Computed values

dissociation of SiHCl₃* into SiHCl₂* and Cl* on the Si-terminated (112) surface of tetragonal WSi₂ precovered with 8.0 Cl atoms/nm², simulation cell of 1.24 nm² in the surface plane
functional: rev-vdW-DF2
remark: the layer has a lower arrangement that the search missed; the surface itself rearranges; counts from the reactant's rearranged layer; the top may be too high, as its layer is in a higher form than the reactant's; may include a further rebuilding of the surface
Cl-Si distance in the transition state (breaking bond): 2.28 Å
magnitude of the transition state's imaginary frequency (rigid slab): 160 cm-1
net Bader charge on the adsorbate in the transition state: -0.17 e
zero-point correction to the forward barrier: -0.03 eV

SiH₂Cl₂* dissociation to SiH₂Cl* + Cl* over Si-precovered, Si-terminated Mo₃Si(110) (8.9 adatoms/nm²), simulation cell of 1.35 nm² in the surface plane
functional: rev-vdW-DF2
Cl-Si distance in the transition state (breaking bond): 2.35 Å
magnitude of the transition state's imaginary frequency (rigid slab): 124 cm-1
net Bader charge on the adsorbate in the transition state: -0.23 e
zero-point correction to the forward barrier: -0.03 eV